DFT results

We ran r²SCAN on BaNiGe (Pnma) (remark: without LO-TO splitting) and found that its highest zone-center phonon frequency is 312 cm-1.